According to HSE06, Ge2Mg (space group No. 191) (remark: doubtful: it relaxed to a cell whose proportions differ from the given one's by over 8%) has a density of states within about 0.2 eV of the Fermi level of 0.345 states/eV per atom, a mean Fermi velocity of 13.14 10⁵ m/s and an energy relative to the R-3m structure of 142.7 meV/atom.
At the r2SCAN level, HfZr7 (space group Immm) (+2.4% biaxial strain in the (100) plane) shows a density of states within about 0.2 eV of the Fermi level of 0.995 states/eV per atom, an energy relative to the unstrained cell of 17.10 meV/atom and a mean in-plane stress, positive in tension of 4.873 GPa.
According to SCAN+rVV10, Bi2S2Te (space group No. 139) has a density of states within about 0.2 eV of the Fermi level of 0.338 states/eV per atom.
According to BLYP, Ti2V6Zr (space group No. 12) (pressure: 10 GPa) has a density of states within about 0.2 eV of the Fermi level of 1.523 states/eV per atom.